First-principles data

Mn₃Ge₅ [P-4n2] | r2SCAN | ρ: 7.28 g/cm^3 | decomposition energy (negative if stable): 151 meV atom⁻¹ | E_coh per atom: 3.60 eV per atom | electronic DOS g(EF): 0.56 per eV per atom
Zr₂₄RuW₇N₄₈ [Cm] | r2SCAN | ρ: 7.10 g/cm^3 | E_coh per atom: 6.68 eV per atom
Y₃O₄I [P4/mmm] | r2SCAN | ρ: 5.27 g/cm^3 | decomposition energy (negative if stable): 123 meV atom⁻¹ | E_coh per atom: 6.55 eV per atom
Ba₃VO₅ [I4/mcm] | r²SCAN+U | ρ: 5.74 g/cm^3 | decomposition energy (negative if stable): -7 meV atom⁻¹
Ti₃Ge₂Si [Pnma] | r2SCAN | ρ: 5.65 g/cm^3 | decomposition energy (negative if stable): 30 meV atom⁻¹ | E_coh per atom: 5.09 eV per atom | electronic DOS g(EF): 0.22 per eV per atom
TbCu2Al [Fm-3m] | PBEsol | ρ: 8.00 g/cm^3 | electronic DOS g(EF): 0.35 per eV per atom
NaCo₂O₄ [R-3m] | r2SCAN | ρ: 4.57 g/cm^3 | E_coh per atom: 4.58 eV per atom | electronic DOS g(EF): 0.248 per eV per atom
Zr5ZnSn3 [Pnma] | r2SCAN | ρ: 7.34 g/cm^3 | decomposition energy (negative if stable): 110 meV atom⁻¹ | E_coh per atom: 4.95 eV per atom | electronic DOS g(EF): 0.70 per eV per atom
GdCu₁₈In₈Ga₉O₃₆ [P-3m1] | r2SCAN | ρ: 6.37 g/cm^3 | decomposition energy (negative if stable): 87 meV atom⁻¹ | E_coh per atom: 4.48 eV per atom
InSbO4 [P4/m] | PBEsol | ρ: 5.38 g/cm^3 | decomposition energy (negative if stable): 85 meV atom⁻¹ [experiment: InSbO4 (monoclinic): density 6.89 g/cm³]
Sr₁₆YHf₇O₃₂ [Pm] | PBE0 | ρ: 6.26 g/cm^3 | decomposition energy (negative if stable): 36 meV atom⁻¹
Zr15Ge6C10 [P-3m1] | r2SCAN | ρ: 6.59 g/cm^3 | decomposition energy (negative if stable): 24 meV atom⁻¹ | E_coh per atom: 6.88 eV per atom | electronic DOS g(EF): 0.25 per eV per atom
CsIrPtSiAs [Imm2] | r2SCAN | ρ: 8.54 g/cm^3 | decomposition energy (negative if stable): 133 meV atom⁻¹ | E_coh per atom: 4.75 eV per atom | electronic DOS g(EF): 0.27 per eV per atom
CaNiGe [P2₁/c] | r2SCAN | ρ: 4.94 g/cm^3 | decomposition energy (negative if stable): -11 meV atom⁻¹ | E_coh per atom: 4.12 eV per atom | electronic DOS g(EF): 0.29 per eV per atom
Be₄Sb₅I [I-4] | r²SCAN+rVV10 | ρ: 5.11 g/cm^3 | decomposition energy (negative if stable): 106 meV atom⁻¹ | E_coh per atom: 3.09 eV per atom
HfGe₂ (hafnium digermanide) [P6₂22] | r²SCAN+rVV10 | ρ: 10.30 g/cm^3 | decomposition energy (negative if stable): 60 meV atom⁻¹ | E_coh per atom: 5.39 eV per atom | electronic DOS g(EF): 0.33 per eV per atom
Zr₅PdSn₃ [P6₃/mcm] | r2SCAN | ρ: 7.88 g/cm^3 | decomposition energy (negative if stable): 29 meV atom⁻¹ | E_coh per atom: 5.36 eV per atom | electronic DOS g(EF): 0.71 per eV per atom
TiNb₃S₆ [Pmma] | r²SCAN+rVV10 | ρ: 4.81 g/cm^3 | decomposition energy (negative if stable): 25 meV atom⁻¹ | E_coh per atom: 5.83 eV per atom | electronic DOS g(EF): 0.10 per eV per atom
L12-ordered CoPt₃ | r2SCAN | ρ: 18.44 g/cm^3 | decomposition energy (negative if stable): -3 meV atom⁻¹ | E_coh per atom: 5.58 eV per atom | electronic DOS g(EF): 0.79 per eV per atom
Mn₂Rh₂Sb [P-3m1] | r2SCAN | ρ: 8.37 g/cm^3 | decomposition energy (negative if stable): 162 meV atom⁻¹ | E_coh per atom: 4.31 eV per atom | electronic DOS g(EF): 0.44 per eV per atom
SrPd₅Pt₃TlSi₈ [P1] | r2SCAN | ρ: 8.42 g/cm^3 | decomposition energy (negative if stable): 30 meV atom⁻¹ | E_coh per atom: 4.98 eV per atom | electronic DOS g(EF): 0.14 per eV per atom
HgInP₂ [P-4m2] | r²SCAN+rVV10 | ρ: 6.28 g/cm^3 | decomposition energy (negative if stable): 242 meV atom⁻¹ | E_coh per atom: 2.55 eV per atom | electronic DOS g(EF): 0.45 per eV per atom
ThGe [P63/mmc] | r2SCAN | ρ: 8.68 g/cm^3 | E_coh per atom: 5.53 eV per atom | electronic DOS g(EF): 0.636 per eV per atom [experiment: ThGe (Fm-3m): density 9.17 g/cm³ (theoretical)]
KAgTeS₃ [P2₁/c] | r²SCAN+rVV10 | ρ: 3.96 g/cm^3 | decomposition energy (negative if stable): -10 meV atom⁻¹ | E_coh per atom: 3.13 eV per atom